First-principles data

crystal, space group, method, remark, formation energy [eV per atom]
Zr3Ir2PdGaAl2, "Amm2, #38", LDA, doubtful: it includes the strain energy of another functional's geometry, -0.90